Relaxed structures from a DFT study of an As vacancy near the interface of Al2O3 on Ga-terminated GaAs(001)

They can include metastable forms and reference structures, such as a clean host or a free molecule. Learned potentials proposed many of the starting structures, and made any amorphous part.

A periodic cell (Al56As47Ga56H2O95, charge +2, net moment 1 μB), relaxed in r2SCAN:
256
Lattice="11.3358 0 0 0 11.3358 0 -0.0466 0.1965 31.2178" pbc="T T T"
Ga 8.668 8.701 0.157
Ga 2.578 8.822 0.229
Ga 8.164 2.746 0.25
O 1.717 4.083 0.277
Ga 5.795 5.511 0.311
Ga 0.134 11.255 0.302
Ga 5.274 0.472 0.489
Ga 2.868 2.903 0.983
As 9.82 4.294 1.375
As 1.264 7.153 1.468
As 7.068 7.27 1.479
As 4.108 10.055 1.703
As 9.9 10.061 1.735
As 1.341 1.329 1.908
As 6.972 1.465 1.873
As 4.374 4.449 1.945
Ga 8.467 5.747 2.889
Ga 11.232 2.973 2.961
Ga 2.7 5.847 3.013
Ga 11.303 8.538 3.031
Ga 5.616 8.605 2.983
Ga 8.458 0.05 3.178
Ga 5.711 2.977 3.308
Ga 2.788 11.346 3.281
As 1.338 4.353 4.434
As 9.859 7.128 4.431
As 9.863 1.566 4.489
As 4.17 7.228 4.451
As 7.008 9.96 4.514
As 4.212 1.513 4.592
As 7.145 4.444 4.551
As 1.331 9.923 4.574
Ga 5.627 0.073 5.944
Ga 11.269 0.101 5.88
Ga 2.753 2.956 5.899
Ga 8.495 2.966 5.932
Ga 5.6 5.807 5.863
Ga 11.285 5.759 5.873
Ga 8.46 8.545 5.873
Ga 2.793 8.575 5.953
As 1.362 1.502 7.323
As 7.053 1.531 7.315
As 4.199 4.375 7.304
As 1.361 7.159 7.344
As 7.018 7.185 7.332
As 9.868 9.997 7.299
As 9.897 4.358 7.354
As 4.201 10.007 7.366
Ga 2.764 0.075 8.749
Ga 8.46 0.098 8.678
Ga 5.613 2.932 8.69
Ga 11.312 2.933 8.727
Ga 2.799 5.772 8.739
Ga 8.46 5.782 8.72
Ga 11.293 8.607 8.739
Ga 5.61 8.589 8.759
As 9.909 1.438 10.147
As 1.385 4.343 10.134
As 7.102 10.016 10.143
As 4.197 1.541 10.152
As 6.985 4.375 10.154
As 4.19 7.196 10.198
As 9.857 7.193 10.156
As 1.369 10.006 10.215
Ga 8.7 3.147 11.289
Ga 5.452 11.223 11.383
Ga -0.001 5.799 11.515
Ga 2.726 2.905 11.559
Ga 5.625 5.826 11.622
Ga 8.461 8.591 11.603
Ga 11.309 0.08 11.661
Ga 2.783 8.593 11.659
As 4.136 4.354 12.907
As 9.938 4.351 12.94
As 1.374 1.537 13.047
As 6.989 7.278 13.04
As 9.877 9.972 13.042
As 1.338 7.143 13.051
As 4.262 10.039 13.087
Ga 8.478 5.787 14.222
Ga 2.857 0.174 14.438
Ga 11.288 2.966 14.454
Ga 2.77 5.709 14.461
Ga 11.303 8.589 14.522
Ga 5.234 3.172 14.644
Ga 5.56 8.589 14.634
Ga 8.448 11.234 14.552
As 7.028 4.427 15.565
As 9.864 1.476 15.782
As 9.83 7.031 15.824
As 1.589 9.96 15.784
As 3.994 7.189 15.905
As 4.082 1.606 16.039
As 1.352 4.313 15.962
As 7.083 9.927 16.127
Ga 8.241 2.873 16.901
Ga 0.223 0.176 16.985
Ga 5.604 5.812 17.057
Ga 5.838 0.392 17.262
Ga 0.162 5.981 17.341
Ga 8.208 7.968 17.386
Ga 2.324 2.729 17.66
Ga 2.621 8.606 17.752
O 7.003 1.782 17.874
O 0.887 7.69 17.9
H 5.032 4.692 17.982
O 6.651 7.127 17.96
O 1.265 1.23 18.201
O 8.712 3.71 18.438
O 11.16 10.394 18.423
O 4.309 8.409 18.623
O 4.772 11.262 18.695
Al 11.084 8.693 18.834
O 11.253 5.085 18.924
O 9.419 7.972 18.876
O 2.822 3.898 19.006
O 2.321 9.981 19.225
Al 7.529 2.427 19.513
Al 5.796 7.615 19.56
Al 1.1 11.28 19.587
Al 10.024 3.876 19.682
Al 4.047 9.757 19.801
Al 5.187 0.806 20.135
O 6.379 3.778 20.069
Al 4.373 4.053 20.111
Al 1.372 4.765 20.152
O 4.884 6.039 20.191
O 6.904 0.77 20.308
O 9.129 2.306 20.295
O 0.34 3.171 20.343
O 1.867 6.616 20.288
O 7.315 6.904 20.41
O 6.071 9.324 20.386
Al 8.859 7.673 20.609
O -0.027 8.606 20.601
O 4.332 2.246 20.716
Al 7.23 5.189 20.814
O 10.882 11.277 20.766
O 9.041 4.916 20.855
O 1.845 0.883 21.006
Al 3.452 6.69 21.054
O 3.869 8.433 21.148
O 8.723 9.36 21.108
Al 7.319 10.5 21.195
O 4.266 11.021 21.19
O 3.055 4.661 21.284
Al 9.73 1.129 21.354
Al 0.56 7.08 21.428
Al 10.383 9.806 21.607
Al 0.89 2.213 21.674
O 0.298 5.292 21.655
Al 3.365 1.195 21.854
O 9.879 7.13 22.057
O 8.557 0.237 22.215
Al 5.008 9.27 22.282
Al 9.983 5.254 22.406
O 6.747 5.197 22.523
O 10.76 1.847 22.616
O 2.169 2.727 22.819
O 6.458 10.325 22.829
O 3.536 6.557 22.919
Al 2.97 4.479 23.046
O 1.041 7.678 23.033
O 6.036 7.865 23.032
O 6.665 2.099 23.256
O 9.014 3.846 23.306
Al 5.383 6.18 23.337
O 10.745 9.69 23.332
O 3.982 0.836 23.475
Al 7.222 3.784 23.509
O 4.621 4.371 23.62
O 3.71 9.395 23.61
Al 7.653 0.338 23.755
Al 10.638 7.611 23.849
Al 2.632 7.912 23.822
Al 9.836 2.452 24.009
O 10.632 5.814 24.033
Al 7.143 8.839 24.096
O 1.485 0.681 24.287
Al 5.334 1.607 24.284
Al 0.373 10.662 24.485
Al 3.071 10.886 24.479
Al 1.535 2.561 24.628
O 2.019 4.432 24.567
O 8.243 10.178 24.556
O 8.769 7.799 24.684
O 8.754 1.386 24.838
O 11.154 3.076 24.964
O 1.753 9.677 25.031
O 5.289 6.278 25.087
O 6.42 0.486 25.213
O 6.809 4.204 25.155
Al 4.998 4.446 25.415
Al 10.868 4.795 25.41
O 4.676 2.64 25.521
O 2.315 7.173 25.488
Al 9.47 9.382 25.516
O 11.008 8.164 25.586
O 6.109 8.946 25.622
O 10.597 10.776 25.833
Al 2.24 5.45 26.03
O 3.983 11.384 25.955
O 9.387 5.123 26.336
Al 1.323 8.454 26.255
Al 7.788 1.149 26.423
O 2.029 2.299 26.386
Al 5.847 7.327 26.351
Al 5.647 10.512 26.378
Al 8.959 7.087 26.511
Al 3.705 1.725 26.615
Al 7.6 4.563 26.707
O 3.748 4.852 26.66
O 0.622 5.225 26.751
O 7.335 6.495 26.821
O 7.928 2.78 27.042
O 8.861 8.901 27.104
O 4.603 7.22 27.59
Al 10.54 11.088 27.562
O 6.676 11.49 27.619
O 9.072 0.68 27.811
Al 0.867 2.294 27.787
O 6.054 4.518 27.804
O 2.091 9.007 27.771
O 4.837 9.825 27.859
O 0.705 0.549 28.029
O 10.68 3.157 27.997
O 9.947 6.909 28.004
Al 10.407 5.167 28.105
O 4.357 1.676 28.228
Al 4.515 5.524 28.269
Al 9.019 2.653 28.432
Al 3.751 8.528 28.402
O 11.009 9.692 28.509
O 8.643 4.507 28.766
Al 9.658 8.542 28.763
Al 4.842 11.309 28.773
Al 1.428 10.35 28.916
O 1.859 2.826 29.143
O 3.07 5.345 29.168
Al 7.698 11.453 29.218
Al 6.965 4.864 29.288
O 3.032 11.282 29.303
Al 3.144 1.711 29.542
O 0.114 5.345 29.587
O 5.711 6.054 29.725
O 8.429 9.839 29.717
Al 1.721 4.563 29.813
O 8.291 1.846 29.884
O 3.53 8.461 30.085
O 6.017 11.447 30.093
H 10.773 0.966 30.398
O 9.789 7.724 30.477
O 1.174 10.138 30.705
O 6.902 4.226 30.927
O 3.946 1.969 31.068
Ga 10.863 6.262 31.128

A periodic cell (Al56As47Ga56H2O95, charge +3), relaxed in r2SCAN:
256
Lattice="11.3358 0 0 0 11.3358 0 -0.0466 0.1965 31.2178" pbc="T T T"
Ga 8.16 2.748 0.244
Ga 8.66 8.704 0.152
Ga 2.575 8.824 0.227
O 1.717 4.092 0.281
Ga 5.788 5.511 0.306
Ga 0.126 11.255 0.295
Ga 5.271 0.475 0.486
Ga 2.865 2.905 0.979
As 9.814 4.298 1.368
As 1.258 7.155 1.463
As 7.059 7.273 1.471
As 4.102 10.059 1.699
As 9.893 10.064 1.73
As 1.333 1.333 1.9
As 6.968 1.469 1.869
As 4.37 4.452 1.941
Ga 11.228 2.979 2.944
Ga 8.461 5.752 2.874
Ga 2.692 5.849 2.998
Ga 11.297 8.541 3.018
Ga 5.609 8.608 2.969
Ga 8.451 0.054 3.165
Ga 5.708 2.981 3.298
Ga 2.781 11.351 3.269
As 1.331 4.358 4.423
As 9.852 7.132 4.419
As 4.161 7.232 4.439
As 9.857 1.573 4.475
As 7.14 4.45 4.54
As 7.001 9.964 4.502
As 4.206 1.518 4.581
As 1.323 9.926 4.563
Ga 5.591 5.81 5.84
Ga 5.619 0.075 5.923
Ga 11.258 0.106 5.856
Ga 2.748 2.964 5.879
Ga 8.492 2.974 5.912
Ga 11.279 5.765 5.855
Ga 2.784 8.578 5.934
Ga 8.454 8.55 5.851
As 1.349 1.51 7.299
As 7.049 1.535 7.294
As 4.192 4.382 7.289
As 9.891 4.367 7.342
As 1.354 7.165 7.333
As 7.011 7.189 7.311
As 9.864 10.001 7.283
As 4.191 10.011 7.35
Ga 8.457 0.106 8.646
Ga 2.739 0.078 8.712
Ga 5.612 2.937 8.656
Ga 11.31 2.942 8.703
Ga 2.794 5.778 8.719
Ga 8.454 5.795 8.695
Ga 5.601 8.586 8.727
Ga 11.285 8.613 8.719
As 9.904 1.443 10.131
As 4.174 1.554 10.113
As 1.38 4.351 10.12
As 6.976 4.385 10.133
As 9.85 7.203 10.146
As 7.101 10.018 10.117
As 4.184 7.202 10.184
As 1.358 10.012 10.204
Ga 8.729 3.194 11.229
Ga 5.364 11.166 11.267
Ga 2.716 2.91 11.539
Ga -0.004 5.808 11.498
Ga -0.016 0.108 11.642
Ga 5.619 5.831 11.599
Ga 2.778 8.601 11.64
Ga 8.432 8.579 11.586
As 4.114 4.376 12.889
As 9.944 4.352 12.929
As 1.387 1.538 13.039
As 1.34 7.146 13.038
As 6.989 7.264 13.032
As 9.898 9.952 13.016
As 4.271 10.047 13.075
Ga 8.488 5.786 14.213
Ga 2.861 0.174 14.431
Ga -0.019 2.976 14.429
Ga 2.761 5.725 14.458
Ga -0.003 8.569 14.528
Ga 5.554 8.56 14.603
Ga 5.141 3.271 14.706
Ga 8.76 10.955 14.859
As 7.033 4.424 15.551
As 9.905 1.504 15.822
As 9.837 7.019 15.828
As 1.611 9.954 15.788
As 3.993 7.192 15.909
As 4.077 1.608 16.046
As 1.356 4.311 15.969
As 7.048 9.885 16.175
Ga 8.234 2.891 16.917
Ga 0.27 0.171 17.008
Ga 5.599 5.809 17.065
Ga 5.846 0.419 17.281
Ga 0.173 5.982 17.354
Ga 8.22 7.913 17.416
Ga 2.325 2.734 17.688
Ga 2.618 8.614 17.791
O 7.018 1.79 17.877
O 0.888 7.695 17.903
H 5.03 4.668 17.958
O 6.649 7.107 17.969
O 1.286 1.227 18.219
O 8.725 3.732 18.434
O 11.175 10.387 18.427
O 4.319 8.418 18.608
O 4.771 11.29 18.696
O 11.264 5.089 18.93
O 9.425 7.956 18.89
Al 11.085 8.689 18.852
O 2.834 3.908 19.011
O 2.338 9.979 19.241
Al 7.53 2.424 19.533
Al 5.79 7.618 19.578
Al 1.108 11.271 19.617
Al 10.033 3.88 19.689
Al 4.085 9.764 19.805
O 6.384 3.779 20.068
Al 4.375 4.06 20.132
Al 5.185 0.82 20.151
Al 1.376 4.774 20.172
O 4.875 6.025 20.182
O 6.904 0.784 20.306
O 9.141 2.305 20.281
O 0.351 3.174 20.345
O 1.871 6.628 20.3
O 6.094 9.346 20.331
O 7.307 6.905 20.419
Al 8.854 7.668 20.629
O -0.023 8.611 20.612
O 4.33 2.256 20.733
Al 7.233 5.186 20.822
O 10.884 11.274 20.767
O 9.043 4.918 20.857
O 1.847 0.882 21.018
Al 3.456 6.687 21.067
O 3.928 8.421 21.135
O 8.724 9.358 21.109
Al 7.319 10.499 21.188
O 4.269 11.025 21.191
O 3.047 4.665 21.296
Al 9.733 1.131 21.354
Al 0.559 7.083 21.443
Al 10.378 9.808 21.62
Al 0.893 2.217 21.683
O 0.296 5.295 21.657
Al 3.364 1.199 21.872
O 9.879 7.129 22.065
O 8.557 0.237 22.206
Al 5.007 9.266 22.319
Al 9.982 5.251 22.416
O 6.744 5.194 22.525
O 10.759 1.851 22.615
O 2.175 2.723 22.826
O 6.456 10.325 22.815
O 3.539 6.567 22.926
O 1.04 7.676 23.045
O 6.043 7.862 23.04
Al 2.968 4.475 23.061
O 6.661 2.097 23.256
O 9.012 3.842 23.304
O 10.748 9.69 23.338
Al 5.383 6.176 23.351
O 3.985 0.827 23.483
Al 7.22 3.78 23.515
O 4.62 4.376 23.627
O 3.702 9.391 23.615
Al 7.654 0.331 23.753
Al 2.625 7.909 23.844
Al 10.638 7.607 23.862
Al 9.835 2.45 24.012
O 10.633 5.81 24.038
Al 7.157 8.82 24.111
O 1.485 0.678 24.293
Al 5.337 1.6 24.291
O 8.249 10.169 24.546
Al 0.374 10.659 24.496
Al 3.068 10.884 24.492
Al 1.534 2.557 24.64
O 2.014 4.43 24.574
O 8.769 7.792 24.69
O 8.753 1.38 24.834
O 11.152 3.073 24.967
O 1.754 9.671 25.041
O 5.29 6.278 25.098
O 6.423 0.476 25.211
O 6.81 4.205 25.156
Al 5.002 4.444 25.427
Al 10.868 4.791 25.417
O 4.678 2.637 25.523
O 2.309 7.168 25.502
Al 9.47 9.381 25.523
O 11.006 8.165 25.594
O 6.114 8.942 25.626
O 10.594 10.777 25.839
Al 2.236 5.445 26.043
O 3.985 11.383 25.961
O 9.386 5.124 26.338
Al 1.319 8.451 26.271
Al 7.788 1.146 26.424
O 2.029 2.298 26.393
Al 5.848 7.326 26.363
Al 5.649 10.508 26.385
Al 8.957 7.084 26.519
Al 3.707 1.725 26.621
Al 7.601 4.561 26.711
O 3.746 4.845 26.664
O 0.618 5.22 26.758
O 7.334 6.492 26.83
O 7.928 2.778 27.038
O 8.856 8.898 27.106
O 4.598 7.218 27.594
Al 10.539 11.091 27.567
O 6.677 11.489 27.619
O 9.071 0.681 27.813
Al 0.866 2.296 27.794
O 6.048 4.514 27.8
O 2.091 9.005 27.782
O 4.837 9.821 27.864
O 0.705 0.55 28.034
O 10.677 3.156 28.001
O 9.948 6.908 28.008
Al 10.404 5.164 28.109
O 4.356 1.674 28.234
Al 4.507 5.523 28.27
Al 9.016 2.65 28.431
Al 3.751 8.525 28.41
O 11.008 9.692 28.509
O 8.635 4.506 28.762
Al 9.656 8.543 28.764
Al 4.837 11.305 28.777
Al 1.427 10.351 28.918
O 1.858 2.828 29.15
O 3.054 5.358 29.16
Al 7.694 11.453 29.218
Al 6.958 4.862 29.284
O 3.03 11.281 29.31
Al 3.142 1.711 29.544
O 0.106 5.342 29.592
O 5.701 6.049 29.722
O 8.426 9.841 29.716
Al 1.715 4.567 29.816
O 8.287 1.847 29.884
O 3.538 8.46 30.095
O 6.015 11.446 30.095
H 10.764 0.967 30.394
O 9.784 7.727 30.479
O 1.169 10.137 30.707
O 6.899 4.23 30.927
O 3.944 1.972 31.071
Ga 10.855 6.266 31.124

A periodic cell (Al56As47Ga56H2O95, net moment 1 μB), relaxed in r2SCAN:
256
Lattice="11.3358 0 0 0 11.3358 0 -0.0466 0.1965 31.2178" pbc="T T T"
Ga 8.671 8.715 0.172
Ga 2.571 8.841 0.246
Ga 8.164 2.76 0.27
O 1.733 4.105 0.253
Ga 5.796 5.527 0.329
Ga 0.134 11.279 0.322
Ga 5.269 0.497 0.504
Ga 2.865 2.929 0.993
As 9.811 4.314 1.4
As 1.257 7.178 1.491
As 7.061 7.292 1.494
As 4.098 10.084 1.717
As 9.894 10.088 1.748
As 1.337 1.36 1.926
As 6.962 1.496 1.896
As 4.366 4.476 1.963
Ga 8.457 5.772 2.934
Ga 11.222 2.994 3.008
Ga 5.612 8.641 3.018
Ga 2.699 5.88 3.058
Ga 11.298 8.57 3.071
Ga 8.454 0.078 3.213
Ga 2.786 0.045 3.314
Ga 5.702 3.017 3.353
As 9.85 1.597 4.531
As 1.329 4.383 4.463
As 9.845 7.163 4.461
As 4.164 7.272 4.486
As 7 9.997 4.546
As 4.208 1.546 4.625
As 7.128 4.491 4.603
As 1.322 9.964 4.61
Ga 11.27 5.788 5.916
Ga 5.597 5.882 5.946
Ga 8.445 8.579 5.931
Ga 5.634 0.125 6.005
Ga 11.266 0.142 5.952
Ga 2.745 2.988 5.95
Ga 8.466 2.989 5.993
Ga 2.792 8.625 6.007
As 4.189 4.416 7.333
As 9.844 10.036 7.346
As 1.366 1.541 7.384
As 7.047 1.561 7.395
As 9.874 4.398 7.385
As 1.346 7.201 7.369
As 7 7.28 7.428
As 4.204 10.06 7.415
Ga 2.802 0.134 8.838
Ga 8.453 0.105 8.802
Ga 5.585 2.99 8.772
Ga 11.266 2.96 8.78
Ga 2.791 5.821 8.772
Ga 8.427 5.804 8.781
Ga 11.277 8.644 8.785
Ga 5.633 8.752 8.913
As 1.338 4.404 10.135
As 9.871 1.514 10.2
As 4.226 1.573 10.24
As 7.018 4.378 10.196
As 4.19 7.247 10.216
As 9.816 7.249 10.19
As 1.372 10.034 10.242
As 7.002 10.26 10.377
Ga 2.716 2.98 11.524
Ga 11.26 5.8 11.548
Ga 11.309 0.149 11.643
Ga 8.298 2.792 11.617
Ga 5.596 5.805 11.598
Ga 8.368 8.648 11.608
Ga 2.821 8.652 11.697
Ga 5.753 0.599 12.001
As 4.156 4.327 12.921
As 9.868 4.275 12.861
As 1.415 1.541 13.044
As 1.361 7.123 13.03
As 6.99 7.232 13.049
As 9.907 9.954 13.022
As 4.338 10.116 13.035
Ga 5.506 2.602 14.036
Ga 8.463 5.673 14.22
Ga 2.891 0.12 14.441
Ga 11.28 2.979 14.375
Ga 2.789 5.659 14.443
Ga -0.017 8.526 14.506
Ga 5.528 8.584 14.557
Ga 8.715 11.001 14.803
As 6.911 4.235 15.37
As 9.894 1.505 15.819
As 9.821 6.966 15.8
As 1.578 9.925 15.767
As 4.133 1.637 15.926
As 1.35 4.281 15.939
As 4.01 7.15 15.885
As 7.048 9.871 16.149
Ga 8.168 2.885 16.858
Ga 5.613 5.685 16.948
Ga 0.255 0.16 16.975
Ga 5.784 0.397 17.201
Ga 0.166 5.944 17.308
Ga 8.211 7.894 17.35
Ga 2.387 2.698 17.589
Ga 2.644 8.549 17.677
O 6.978 1.756 17.872
O 6.662 7.02 17.908
O 0.897 7.649 17.892
H 5.069 4.63 17.979
O 1.302 1.206 18.19
O 8.679 3.687 18.42
O 11.169 10.376 18.422
O 4.329 8.369 18.614
O 4.777 11.214 18.674
Al 11.099 8.668 18.806
O 11.245 5.057 18.91
O 9.426 7.953 18.861
O 2.819 3.868 18.987
O 2.326 9.947 19.211
Al 7.533 2.409 19.481
Al 5.807 7.56 19.49
Al 1.123 11.256 19.558
Al 10.015 3.853 19.65
Al 4.041 9.72 19.77
Al 5.202 0.77 20.093
O 6.383 3.751 20.073
Al 4.376 4.026 20.068
Al 1.373 4.729 20.114
O 4.897 6.018 20.175
O 6.913 0.737 20.303
O 9.131 2.282 20.273
O 0.334 3.146 20.338
O 1.874 6.578 20.27
O 7.325 6.883 20.378
O 6.069 9.281 20.401
Al 8.865 7.661 20.581
O -0.023 8.578 20.584
O 4.342 2.209 20.682
O 9.041 4.888 20.844
Al 7.23 5.17 20.793
O 10.893 11.262 20.764
O 1.853 0.856 21.004
Al 3.461 6.666 21.025
O 3.838 8.415 21.143
O 8.731 9.345 21.101
Al 7.323 10.478 21.183
O 4.284 10.99 21.173
Al 9.733 1.112 21.338
O 3.075 4.634 21.266
Al 0.572 7.054 21.404
O 0.304 5.274 21.645
Al 10.398 9.784 21.584
Al 0.896 2.19 21.662
Al 3.389 1.157 21.816
O 9.873 7.113 22.046
O 8.559 0.23 22.211
Al 5.013 9.254 22.236
Al 9.987 5.241 22.384
O 6.75 5.191 22.511
O 10.76 1.831 22.609
O 2.157 2.727 22.814
O 6.464 10.308 22.825
O 3.539 6.534 22.902
Al 2.972 4.465 23.025
O 1.044 7.663 23.015
O 6.033 7.855 23.025
O 6.666 2.095 23.255
O 9.013 3.838 23.302
Al 5.384 6.17 23.319
O 10.746 9.676 23.318
O 3.984 0.83 23.455
Al 7.222 3.781 23.501
O 4.624 4.357 23.612
O 3.714 9.387 23.592
Al 7.654 0.335 23.745
Al 10.639 7.602 23.828
Al 2.641 7.898 23.789
Al 9.837 2.443 23.995
O 10.629 5.805 24.021
Al 7.13 8.849 24.079
O 1.484 0.678 24.278
Al 5.33 1.603 24.273
Al 0.372 10.658 24.469
Al 3.073 10.877 24.458
Al 1.533 2.561 24.611
O 2.025 4.43 24.556
O 8.241 10.177 24.555
O 8.766 7.797 24.68
O 8.755 1.382 24.833
O 11.151 3.073 24.956
O 1.753 9.677 25.015
O 5.288 6.274 25.073
O 6.416 0.484 25.206
O 6.809 4.203 25.15
Al 4.997 4.441 25.403
Al 10.861 4.793 25.402
O 4.673 2.633 25.515
O 2.319 7.171 25.469
Al 9.471 9.375 25.503
O 11.011 8.158 25.571
O 6.102 8.949 25.615
O 10.599 10.77 25.822
O 3.978 11.381 25.939
Al 2.239 5.449 26.018
Al 1.327 8.452 26.234
O 9.382 5.126 26.33
Al 5.841 7.327 26.335
Al 7.788 1.145 26.417
O 2.022 2.297 26.375
Al 5.643 10.516 26.378
Al 8.952 7.09 26.503
Al 3.697 1.718 26.605
O 3.75 4.852 26.645
Al 7.595 4.563 26.71
O 0.619 5.225 26.738
O 7.327 6.498 26.813
O 7.919 2.777 27.036
O 8.863 8.905 27.096
O 4.602 7.23 27.58
Al 10.536 11.086 27.552
O 6.68 11.488 27.613
O 9.075 0.687 27.803
Al 0.859 2.299 27.777
O 6.044 4.522 27.8
O 2.082 9.012 27.756
O 4.826 9.834 27.858
O 0.698 0.553 28.02
O 10.67 3.162 27.992
O 9.935 6.913 27.999
Al 10.393 5.172 28.105
O 4.346 1.675 28.22
Al 4.502 5.534 28.259
Al 9.009 2.651 28.429
Al 3.738 8.532 28.397
O 11.003 9.696 28.508
O 8.622 4.512 28.746
Al 9.649 8.547 28.768
Al 4.822 11.31 28.786
Al 1.418 10.352 28.922
O 1.857 2.843 29.122
O 3.022 5.392 29.109
Al 7.688 11.46 29.224
Al 6.946 4.864 29.29
O 3.016 11.296 29.301
Al 3.135 1.726 29.541
O 0.091 5.35 29.588
O 5.679 6.041 29.728
O 8.422 9.848 29.715
Al 1.707 4.583 29.794
O 8.28 1.853 29.882
O 3.506 8.491 30.077
O 6.006 11.46 30.094
H 10.785 0.983 30.4
O 9.783 7.735 30.475
O 1.164 10.154 30.709
O 6.904 4.24 30.93
O 3.941 1.993 31.061
Ga 10.859 6.27 31.15
